monoclinic Sb2SeTe2 (space group Pm), nanosheet, 1-layer-thick film; PBE+D3(BJ); cleaving energy: 0.4 J m⁻²
beta-GaSe, nanosheet, 3-layer; PBE0@PBE; valence band maximum below the vacuum level: 6.0 eV [experiment: GaSe (phase not stated): ionisation energy = 5.4 eV]